Calculated properties

[r²SCAN+rVV10] SiCl4 adsorbed on low-cristobalite SiO2(101) with a surface Cl density of 4.9 nm⁻², intact molecule, surface coverage 0.61 nm^-2 (remark: not checked against measurements): ΔE_ads (negative means binding) = -0.32 eV
[DFT-HSE06] Al7GaN8 in Cm, monoclinic, substitutional Sn on the Al site (Sn(Al)), ordered-alloy cell, site 4b, N coordination number 4, mean interatomic distance to these N atoms 1.89 Å: nearest-neighbour Sn–N distance, charge state +1 = 2.01 Å, distance of the Sn atom from the lattice site, charge +1 = 0.02 Å, nearest-neighbour Sn–N distance, charge state -1 = 2.13 Å, distance of the Sn atom from the lattice site, charge -1 = 0.11 Å
[a collision-limit estimate on PBE0-D3(BJ)] gas-phase reaction CuCl → Cu + Cl (remark: not checked against measurements): log10(k∞,max/s⁻¹) at 200 °C = -24.6, log10(k∞,max/s⁻¹) at 300 °C = -17.8, log10(k∞,max/s⁻¹) at 400 °C = -12.9
[r²SCAN+rVV10] LiF (100), reaction Li* + CH3CN(g) → Li(CH3CN)* at a top Li atom (originally bonded to 5 F), A = 1.18 nm² per surface cell (remark: not checked against measurements): ΔE_rxn for the ligand-uptake step = -0.34 eV